Relaxed structures from a DFT study of Li on Be's site next to Li on Be's site in BeO (P63mc)

They can include metastable forms and reference structures, such as a clean host or a free molecule. Learned potentials proposed many of the starting structures, and made any amorphous part.

A periodic cell (Be148Li2O150), relaxed in HSEsol:
300
Lattice="13.3585 0 0 -6.6792 11.5688 0 0 0 13.0094" pbc="T T T"
Be 0.004 1.541 0
Be 2.676 1.543 0.002
Be 5.344 1.546 0.006
Be 8.018 1.548 0.004
Be 9.362 3.841 0.021
Be -1.328 3.851 0
Be 1.341 3.854 0
Be 4.011 3.855 0.005
Be 6.679 3.852 0.005
Be -2.655 6.163 0.022
Be 0.007 6.168 0.002
Be 2.672 6.17 0
Be 5.334 6.174 0.023
Be 8.019 6.172 0.005
Be -4.003 8.49 0.02
Be -1.333 8.486 0.008
Be 1.332 8.489 0.003
Be 3.999 8.491 0.001
Be 6.675 8.493 0.016
Be -5.344 10.799 0.006
Be -2.667 10.803 0.008
Be 0 10.806 0.001
Be 2.667 10.805 0
Be 5.341 10.801 0
O 0.004 1.539 1.638
O 2.673 1.541 1.64
O 5.342 1.541 1.648
O 8.015 1.54 1.645
O 10.691 1.537 1.636
O -1.328 3.854 1.637
O 1.339 3.856 1.638
O 4.006 3.857 1.645
O -2.655 6.175 1.649
O 0.006 6.171 1.638
O 2.668 6.173 1.636
O -1.335 8.486 1.643
O 1.331 8.487 1.639
O 3.998 8.49 1.635
O 6.672 8.49 1.646
O -5.342 10.796 1.642
O -2.673 10.797 1.645
O -0.004 10.799 1.64
O 2.667 10.8 1.637
O 5.342 10.799 1.636
O 9.359 3.844 1.652
O 6.68 3.851 1.65
O 5.332 6.177 1.652
O 8.021 6.173 1.651
O -4.001 8.488 1.65
Be 1.339 0.771 2.17
Be 4.009 0.772 2.174
Be 6.679 0.773 2.171
Be 9.351 0.774 2.168
Be 12.024 0.771 2.167
Be 0.005 3.082 2.167
Be 2.674 3.084 2.169
Be 5.346 3.086 2.174
Be 8.014 3.082 2.173
Be 10.696 3.078 2.168
Be -1.324 5.394 2.169
Be 1.338 5.397 2.167
Be 3.999 5.398 2.166
Be 6.676 5.395 2.157
Be 9.364 5.392 2.154
Be -2.667 7.714 2.175
Be -0.001 7.713 2.169
Be 2.664 7.715 2.163
Be 5.331 7.72 2.16
Be 8.015 7.715 2.159
Be -4.006 10.027 2.176
Be -1.335 10.029 2.173
Be 1.332 10.03 2.167
Be 4.002 10.033 2.163
Be 6.676 10.032 2.166
O 1.339 0.766 3.81
O 4.006 0.767 3.812
O 6.677 0.77 3.806
O 9.352 0.774 3.803
O 12.027 0.768 3.805
O 0.009 3.079 3.804
O 2.673 3.08 3.806
O 5.346 3.089 3.818
O 8.01 3.088 3.813
O 10.703 3.075 3.798
O -1.322 5.393 3.802
O 1.338 5.397 3.804
O 3.997 5.4 3.798
O 6.673 5.398 3.798
O 9.374 5.39 3.779
O -2.677 7.716 3.815
O -0.006 7.713 3.808
O 2.66 7.715 3.8
O 5.325 7.724 3.788
O 8.01 7.717 3.797
O -4.011 10.02 3.82
O -1.339 10.026 3.812
O 1.33 10.03 3.805
O 4.001 10.034 3.8
O 6.676 10.033 3.801
Be 0.003 1.539 4.336
Be 2.673 1.542 4.34
Be 5.345 1.543 4.34
Be 8.014 1.544 4.337
Be 10.69 1.538 4.335
Be -1.326 3.849 4.334
Be 9.366 3.844 4.319
Be 1.34 3.853 4.335
Be 4.005 3.858 4.335
Be 6.68 3.858 4.349
Be -2.656 6.163 4.323
Be 0.006 6.168 4.334
Be 2.667 6.173 4.332
Be 5.326 6.181 4.297
Be 8.039 6.152 4.267
Be -4.016 8.476 4.334
Be -1.339 8.485 4.339
Be 1.327 8.489 4.332
Be 3.987 8.495 4.32
Be 6.658 8.49 4.3
Be -5.347 10.796 4.337
Be -2.673 10.797 4.342
Be -0.004 10.803 4.339
Be 2.664 10.805 4.333
Be 5.337 10.799 4.332
O 9.385 3.833 5.931
O 8.061 6.14 5.875
O -2.636 6.172 5.949
O 5.323 6.2 5.928
O 6.643 8.48 5.933
O 0.007 1.533 5.975
O 2.672 1.538 5.979
O 5.342 1.541 5.967
O 8.012 1.54 5.963
O 10.696 1.528 5.97
O -1.317 3.85 5.97
O 1.341 3.856 5.971
O 3.999 3.869 5.962
O 6.683 3.901 6.027
O 0.015 6.172 5.971
O 2.672 6.179 5.973
O -4.051 8.45 6.014
O -1.35 8.483 5.981
O 1.32 8.491 5.97
O 3.971 8.503 5.955
O -5.347 10.783 5.981
O -2.685 10.783 5.983
O -0.011 10.8 5.978
O 2.659 10.803 5.969
O 5.34 10.789 5.974
Be 6.7 5.477 6.353
Be 7.947 7.64 6.365
Be 1.339 0.764 6.507
Be 4.01 0.772 6.506
Be 6.68 0.784 6.508
Be 9.348 0.777 6.507
Be 12.028 0.763 6.504
Be 0.013 3.078 6.504
Be 2.675 3.087 6.508
Be 5.326 3.087 6.527
Be 8.057 3.084 6.521
Be 10.709 3.069 6.503
Be -1.311 5.389 6.501
Be 1.345 5.396 6.502
Be 4.01 5.403 6.487
Be 9.417 5.354 6.482
Be -2.677 7.691 6.494
Be -0.004 7.71 6.498
Be 2.648 7.721 6.499
Be 5.282 7.741 6.474
Be -4.019 10.008 6.499
Be -1.339 10.026 6.506
Be 1.325 10.035 6.504
Be 3.986 10.04 6.5
Be 6.67 10.013 6.489
O 9.566 5.28 8.05
O 6.773 6.027 7.982
O 7.514 7.3 7.988
O 1.343 0.742 8.147
O 12.047 0.742 8.142
O 4 0.754 8.143
O 6.682 0.783 8.142
O 9.366 0.756 8.142
O 5.242 3.047 8.102
O 8.167 3.039 8.094
O 10.771 3.031 8.138
O 0.029 3.067 8.142
O 2.659 3.083 8.144
O -1.263 5.387 8.141
O 1.363 5.395 8.142
O 4.049 5.418 8.134
O 0.002 7.709 8.141
O 2.63 7.721 8.142
O 5.184 7.801 8.135
O 1.324 10.032 8.145
O 6.689 9.969 8.137
O 3.982 10.051 8.142
O -2.664 7.694 8.15
O -4.011 9.988 8.155
O -1.34 10.021 8.151
Be 9.433 3.808 8.644
Li 6.718 3.907 8.646
Be 0.012 1.529 8.673
Be 2.675 1.541 8.673
Be 10.707 1.519 8.671
Be 5.343 1.574 8.667
Be 8.038 1.572 8.664
Be -1.298 3.836 8.67
Be 1.347 3.85 8.676
Be 4.016 3.842 8.671
Be -2.613 6.106 8.665
Be 0.034 6.163 8.677
Be 2.676 6.176 8.671
Be 5.256 6.314 8.697
Be -1.292 8.479 8.678
Be 1.318 8.494 8.677
Be 3.911 8.538 8.688
Be 6.512 8.47 8.693
Be -5.354 10.778 8.685
Be -2.649 10.826 8.681
Be 0.002 10.821 8.676
Be 2.656 10.816 8.677
Be 5.334 10.788 8.671
Be -3.715 8.615 8.803
Li 8.281 5.994 8.887
O 0.007 1.535 10.311
O 2.674 1.54 10.312
O 10.695 1.534 10.312
O 5.344 1.552 10.314
O 8.018 1.554 10.314
O -1.319 3.851 10.313
O 1.343 3.856 10.315
O 4.009 3.865 10.314
O 9.372 3.861 10.317
O -2.66 6.159 10.318
O 0.013 6.172 10.315
O 2.678 6.176 10.308
O 5.346 6.191 10.305
O -4.003 8.475 10.314
O -1.339 8.481 10.313
O 1.327 8.49 10.315
O 3.986 8.498 10.324
O 6.67 8.473 10.303
O -5.344 10.787 10.315
O -2.675 10.794 10.313
O -0.005 10.804 10.314
O 2.664 10.804 10.316
O 5.345 10.788 10.308
O 6.686 3.89 10.443
O 8.032 6.168 10.554
Be 1.34 0.773 10.844
Be 4.018 0.785 10.844
Be 6.683 0.791 10.838
Be 9.346 0.784 10.841
Be 12.026 0.769 10.841
Be 0.01 3.081 10.843
Be 2.683 3.088 10.842
Be 5.369 3.108 10.849
Be 8.01 3.111 10.847
Be 10.693 3.083 10.84
Be -1.322 5.388 10.844
Be 1.345 5.396 10.843
Be 4.014 5.397 10.842
Be 0.004 7.709 10.849
Be 2.661 7.716 10.849
Be -1.331 10.031 10.849
Be 1.33 10.036 10.845
Be 3.996 10.037 10.849
Be 6.674 10.022 10.846
Be 6.693 5.396 10.917
Be 9.363 5.382 10.915
Be -2.653 7.68 10.869
Be 5.327 7.717 10.863
Be 8.001 7.69 10.892
Be -4.011 10.043 10.868
O 1.34 0.768 12.481
O 4.009 0.769 12.483
O 6.68 0.775 12.483
O 9.353 0.773 12.482
O 12.028 0.768 12.478
O 0.008 3.08 12.481
O 2.674 3.083 12.482
O 5.334 3.079 12.504
O 8.031 3.084 12.506
O 10.7 3.078 12.483
O -1.323 5.396 12.483
O 1.341 5.398 12.479
O 4.007 5.403 12.482
O 9.381 5.385 12.541
O -2.67 7.71 12.49
O -0.001 7.713 12.483
O 2.665 7.715 12.482
O 5.338 7.721 12.488
O 8.016 7.745 12.522
O -4.004 10.029 12.487
O -1.336 10.026 12.483
O 1.333 10.029 12.482
O 4.004 10.033 12.482
O 6.677 10.029 12.48
O 6.659 5.41 12.553
Be 10.69 1.54 13.007

A periodic cell (Be148Li2O150, charge -1, net moment 1 μB), relaxed in HSEsol:
300
Lattice="13.3585 0 0 -6.6792 11.5688 0 0 0 13.0094" pbc="T T T"
Be 2.686 1.44 0.047
Be 5.349 1.539 0.003
Be 8.015 1.542 0
Be 4.102 3.894 0.047
Be 6.697 3.86 0.003
Be 9.343 3.857 0.002
Be 5.344 6.181 0
Be 8.016 6.172 0
Be -4.009 8.481 0
Be -1.341 8.489 0.002
Be 4.009 8.493 0.001
Be 6.679 8.483 0.002
Be -5.353 10.791 0
Be -2.667 10.779 0.003
Be 0 10.797 0
Be 5.336 10.791 0.001
O -0.002 1.534 1.641
O 5.345 1.541 1.647
O 8.015 1.542 1.641
O 10.685 1.541 1.638
O -1.333 3.853 1.636
O 6.687 3.857 1.646
O 9.35 3.858 1.643
O -2.671 6.169 1.637
O 0.003 6.169 1.636
O 2.678 6.175 1.641
O 5.348 6.174 1.644
O 8.017 6.171 1.641
O -4.008 8.481 1.641
O -1.338 8.483 1.643
O 1.336 8.485 1.638
O 4.011 8.486 1.644
O 6.681 8.482 1.643
O -5.345 10.79 1.644
O -2.67 10.79 1.646
O 0 10.797 1.641
O 2.671 10.797 1.64
O 5.342 10.793 1.644
O 2.677 1.517 1.671
O 1.365 3.839 1.742
O 4.032 3.864 1.671
Be 1.324 0.766 2.178
Be 4.016 0.76 2.186
Be 6.682 0.769 2.171
Be 9.353 0.771 2.167
Be 12.024 0.772 2.165
Be 0.019 3.085 2.16
Be 2.672 3.084 2.197
Be 5.357 3.082 2.186
Be 8.021 3.085 2.172
Be 10.695 3.086 2.163
Be -1.326 5.393 2.156
Be 1.345 5.381 2.16
Be 4.006 5.411 2.178
Be 6.681 5.401 2.172
Be 9.355 5.399 2.167
Be -2.67 7.708 2.167
Be 0.003 7.704 2.163
Be 2.671 7.71 2.165
Be 5.344 7.714 2.17
Be 8.016 7.712 2.17
Be -4.009 10.022 2.172
Be -1.334 10.021 2.172
Be 1.336 10.023 2.167
Be 4.007 10.026 2.17
Be 6.677 10.024 2.17
O 1.335 0.768 3.817
O 4.012 0.766 3.82
O 6.681 0.77 3.809
O 9.35 0.771 3.806
O 12.02 0.769 3.807
O -0.005 3.079 3.819
O 2.688 3.075 3.836
O 5.35 3.083 3.82
O 8.016 3.084 3.81
O 10.685 3.084 3.805
O -1.336 5.398 3.803
O 1.338 5.405 3.819
O 4.009 5.4 3.817
O 6.681 5.399 3.81
O 9.351 5.399 3.806
O -2.673 7.712 3.806
O 0 7.714 3.805
O 2.672 7.715 3.807
O 5.344 7.713 3.809
O 8.015 7.712 3.809
O -4.008 10.024 3.81
O -1.335 10.025 3.81
O 1.335 10.027 3.806
O 4.006 10.027 3.809
O 6.678 10.025 3.809
Be -0.003 1.543 4.34
Be 5.346 1.54 4.347
Be 8.016 1.542 4.338
Be 10.687 1.543 4.334
Be -1.334 3.855 4.333
Be 1.338 3.854 4.335
Be 6.682 3.857 4.343
Be 9.353 3.856 4.335
Be -2.669 6.168 4.333
Be 0.002 6.168 4.333
Be 2.669 6.171 4.34
Be 5.343 6.171 4.341
Be 8.016 6.17 4.338
Be -4.007 8.482 4.338
Be -1.335 8.481 4.335
Be 1.335 8.482 4.334
Be 4.006 8.484 4.337
Be 6.678 8.484 4.338
Be -5.344 10.797 4.341
Be -2.671 10.794 4.343
Be 0.001 10.796 4.338
Be 2.671 10.798 4.336
Be 5.342 10.798 4.337
Be 2.674 1.541 4.355
Be 4.009 3.855 4.355
O -0.004 1.539 5.974
O 2.671 1.542 5.99
O 5.344 1.541 5.978
O 8.014 1.542 5.975
O 10.683 1.542 5.971
O -1.342 3.858 5.97
O 1.336 3.856 5.981
O 4.007 3.856 5.99
O 6.68 3.858 5.977
O 9.348 3.858 5.971
O -2.676 6.172 5.971
O -0.005 6.174 5.97
O 2.672 6.174 5.974
O 5.345 6.172 5.975
O 8.014 6.171 5.975
O -4.01 8.484 5.975
O -1.339 8.485 5.971
O 1.334 8.486 5.971
O 4.007 8.485 5.973
O 6.678 8.484 5.975
O -5.345 10.794 5.975
O -2.674 10.795 5.977
O -0.001 10.798 5.975
O 2.67 10.798 5.974
O 5.341 10.796 5.973
Be 1.332 0.771 6.511
Be 4.006 0.771 6.514
Be 6.678 0.772 6.51
Be 9.35 0.772 6.505
Be 12.02 0.772 6.505
Be -0.004 3.086 6.506
Be 2.665 3.088 6.54
Be 5.342 3.085 6.514
Be 8.014 3.086 6.506
Be 10.684 3.085 6.502
Be -1.338 5.399 6.502
Be 1.333 5.401 6.506
Be 4.005 5.401 6.511
Be 6.677 5.4 6.509
Be 9.35 5.399 6.504
Be -2.673 7.712 6.504
Be -0.002 7.714 6.502
Be 2.669 7.714 6.505
Be 5.341 7.713 6.506
Be 8.013 7.713 6.506
Be -4.01 10.027 6.509
Be -1.338 10.026 6.506
Be 1.334 10.026 6.505
Be 4.006 10.027 6.505
Be 6.677 10.027 6.506
O 1.325 0.763 8.134
O 4.013 0.766 8.14
O 6.679 0.771 8.145
O 9.346 0.771 8.141
O 12.012 0.768 8.138
O -0.021 3.082 8.129
O 5.35 3.082 8.14
O 8.013 3.084 8.14
O 10.673 3.082 8.133
O -1.345 5.404 8.133
O 1.328 5.418 8.129
O 4.009 5.411 8.134
O 6.678 5.401 8.144
O 9.346 5.4 8.14
O -2.676 7.715 8.14
O -0.005 7.725 8.133
O 2.669 7.722 8.138
O 5.342 7.717 8.14
O 8.012 7.714 8.143
O -4.011 10.026 8.144
O -1.336 10.028 8.14
O 1.334 10.03 8.141
O 4.003 10.028 8.14
O 6.674 10.024 8.14
O 2.662 3.09 8.186
Be -0.004 1.543 8.671
Be 2.665 1.526 8.702
Be 5.338 1.545 8.679
Be 8.012 1.543 8.675
Be 10.683 1.544 8.673
Be -1.35 3.858 8.67
Be 1.295 3.879 8.708
Be 4.018 3.869 8.702
Be 6.678 3.856 8.678
Be 9.346 3.856 8.672
Be -2.675 6.171 8.673
Be -0.009 6.18 8.67
Be 2.669 6.172 8.671
Be 5.339 6.175 8.679
Be 8.012 6.171 8.675
Be -4.01 8.485 8.675
Be -1.339 8.487 8.672
Be 1.333 8.485 8.673
Be 4.004 8.486 8.673
Be 6.675 8.486 8.674
Be -5.35 10.798 8.679
Be -2.672 10.797 8.678
Be -0.003 10.799 8.675
Be 2.669 10.798 8.673
Be 5.339 10.799 8.673
O 2.669 1.396 10.29
O -0.009 1.526 10.293
O 5.343 1.542 10.315
O 8.013 1.541 10.312
O 10.678 1.54 10.31
O -1.4 3.867 10.289
O 4.132 3.931 10.29
O 6.708 3.86 10.312
O 9.338 3.859 10.307
O 1.162 3.956 10.285
O -2.687 6.179 10.308
O -0.042 6.22 10.289
O 2.681 6.185 10.293
O 5.36 6.199 10.313
O 8.015 6.175 10.311
O -4.012 8.481 10.311
O -1.345 8.493 10.307
O 1.333 8.492 10.31
O 4.008 8.491 10.308
O 6.677 8.484 10.311
O -5.361 10.767 10.313
O -2.661 10.77 10.312
O -0.001 10.799 10.312
O 2.669 10.799 10.31
O 5.337 10.792 10.308
Li 2.62 3.114 10.739
Be 1.336 0.757 10.833
Be 3.996 0.753 10.831
Be 6.674 0.774 10.841
Be 9.348 0.771 10.841
Be 12.022 0.77 10.84
Be -0.053 3.095 10.835
Be 5.353 3.104 10.831
Be 8.018 3.086 10.842
Be 10.668 3.088 10.842
Be -1.343 5.403 10.83
Be 1.3 5.439 10.835
Be 4.019 5.404 10.833
Be 6.679 5.403 10.838
Be 9.347 5.4 10.839
Be -2.675 7.714 10.839
Be -0.012 7.727 10.842
Be 2.672 7.712 10.84
Be 5.343 7.721 10.841
Be 8.012 7.714 10.84
Be -4.012 10.024 10.838
Be -1.336 10.022 10.842
Be 1.335 10.028 10.841
Be 4.005 10.027 10.841
Be 6.671 10.021 10.841
O -0.155 2.995 12.419
O 1.336 5.578 12.419
O 4.023 0.743 12.488
O 11.999 0.737 12.478
O 1.334 0.76 12.489
O 6.68 0.77 12.484
O 9.343 0.768 12.48
O 5.375 3.085 12.488
O 8.013 3.084 12.484
O 10.642 3.081 12.48
O -1.34 5.4 12.471
O 4.016 5.406 12.489
O 6.681 5.402 12.484
O 9.346 5.401 12.48
O -2.676 7.715 12.48
O 2.689 7.749 12.478
O 5.346 7.72 12.484
O 8.013 7.713 12.481
O -0.019 7.752 12.48
O -4.01 10.022 12.484
O -1.336 10.027 12.484
O 1.334 10.034 12.48
O 4.005 10.027 12.481
O 6.674 10.019 12.484
O 2.84 2.988 12.652
Li 1.259 3.9 12.92
Be -0.028 1.544 12.993
Be 10.682 1.54 13.002
Be -1.35 3.835 12.989
Be -2.665 6.166 13.003
Be 0.011 6.192 12.989
Be 2.656 6.193 12.993
Be 1.335 8.488 13.002
Be 2.67 10.798 13.008
